Computed values

| crystal | symmetry | method | result |
|---|---|---|---|
| TaAgTeO<sub>6</sub> | P-31c | r2SCAN meta-GGA | mean Bader basin volume V<sub>Bader</sub> of Ag 19.2 Å3; mean Bader basin volume V<sub>Bader</sub> of Ta 9.3 Å3; mean Bader basin volume V<sub>Bader</sub> of Te 8.7 Å3; mean Bader basin volume V<sub>Bader</sub> of O 14.4 Å3 |
| β-SnNa | - | r2SCAN meta-GGA | mean Bader basin volume V<sub>Bader</sub> of Na 11.7 Å3; mean Bader basin volume V<sub>Bader</sub> of Sn 47.6 Å3 |
| GaCoSc<sub>2</sub>C | P4/mmm | r2SCAN meta-GGA | mean Bader basin volume V<sub>Bader</sub> of Sc 10.8 Å3; mean Bader basin volume V<sub>Bader</sub> of Co 15.3 Å3; mean Bader basin volume V<sub>Bader</sub> of Ga 26.1 Å3; mean Bader basin volume V<sub>Bader</sub> of C 13.0 Å3 |
| CaSn3 | P4mm | r2SCAN meta-GGA | mean Bader basin volume V<sub>Bader</sub> of Ca 14.6 Å3; mean Bader basin volume V<sub>Bader</sub> of Sn 31.1 Å3 |
| Cs3LaAc2O6 | C2/m | r2SCAN meta-GGA | mean Bader basin volume V<sub>Bader</sub> of Cs 32.8 Å3; mean Bader basin volume V<sub>Bader</sub> of La 19.7 Å3; mean Bader basin volume V<sub>Bader</sub> of Ac 22.8 Å3; mean Bader basin volume V<sub>Bader</sub> of O 17.3 Å3 |
| Ga<sub>5</sub>Yb | I4/mmm | r2SCAN meta-GGA | mean Bader basin volume V<sub>Bader</sub> of Yb 17.6 Å3; mean Bader basin volume V<sub>Bader</sub> of Ga 19.7 Å3 |
| Sr<sub>2</sub>CN<sub>2</sub>Cl<sub>2</sub> | C2/m | r2SCAN meta-GGA | mean Bader basin volume V<sub>Bader</sub> of Sr 18.4 Å3; mean Bader basin volume V<sub>Bader</sub> of C 6.7 Å3; mean Bader basin volume V<sub>Bader</sub> of N 18.7 Å3; mean Bader basin volume V<sub>Bader</sub> of Cl 32.8 Å3 |
| La5Ru2Ga | I4/mcm | r2SCAN meta-GGA | mean Bader basin volume V<sub>Bader</sub> of La 26.2 Å3; mean Bader basin volume V<sub>Bader</sub> of Ru 27.1 Å3; mean Bader basin volume V<sub>Bader</sub> of Ga 36.4 Å3 |
| ZnIr<sub>2</sub>Sc | P4/mmm | r2SCAN meta-GGA | mean Bader basin volume V<sub>Bader</sub> of Sc 9.1 Å3; mean Bader basin volume V<sub>Bader</sub> of Ir 20.4 Å3; mean Bader basin volume V<sub>Bader</sub> of Zn 10.2 Å3 |
| HfZr2Ni | Cmcm | r2SCAN meta-GGA | mean Bader basin volume V<sub>Bader</sub> of Hf 20.0 Å3; mean Bader basin volume V<sub>Bader</sub> of Zr 19.2 Å3; mean Bader basin volume V<sub>Bader</sub> of Ni 20.2 Å3 |
| CaCo2B2 | I4/mmm | r2SCAN meta-GGA | mean Bader basin volume V<sub>Bader</sub> of Ca 12.9 Å3; mean Bader basin volume V<sub>Bader</sub> of Co 12.2 Å3; mean Bader basin volume V<sub>Bader</sub> of B 12.3 Å3 |
| C<sub>3</sub>H<sub>5</sub>N<sub>3</sub>O<sub>8</sub> | Cmc2<sub>1</sub> | r²SCAN+rVV10 | mean Bader basin volume V<sub>Bader</sub> of C 7.1 Å3; mean Bader basin volume V<sub>Bader</sub> of H 5.0 Å3; mean Bader basin volume V<sub>Bader</sub> of O 14.9 Å3; mean Bader basin volume V<sub>Bader</sub> of N 5.9 Å3 |
| vanadium(IV) oxide | C2/m | r²SCAN+U | mean Bader basin volume V<sub>Bader</sub> of V 7.1 Å3; mean Bader basin volume V<sub>Bader</sub> of O 13.1 Å3 |
| NpNiLiS<sub>3</sub> | P2<sub>1</sub>/m | r2SCAN meta-GGA | mean Bader basin volume V<sub>Bader</sub> of Li 4.1 Å3; mean Bader basin volume V<sub>Bader</sub> of Ni 12.6 Å3; mean Bader basin volume V<sub>Bader</sub> of Np 19.8 Å3; mean Bader basin volume V<sub>Bader</sub> of S 30.2 Å3 |
| AuSe<sub>2</sub>O<sub>5</sub> | C2/c | r²SCAN+rVV10 | mean Bader basin volume V<sub>Bader</sub> of Au 20.6 Å3; mean Bader basin volume V<sub>Bader</sub> of Se 14.3 Å3; mean Bader basin volume V<sub>Bader</sub> of O 13.9 Å3 |
| Pt<sub>4</sub>Sc<sub>3</sub>Y<sub>2</sub> | P2<sub>1</sub>/c | r2SCAN meta-GGA | mean Bader basin volume V<sub>Bader</sub> of Y 15.5 Å3; mean Bader basin volume V<sub>Bader</sub> of Sc 10.9 Å3; mean Bader basin volume V<sub>Bader</sub> of Pt 30.5 Å3 |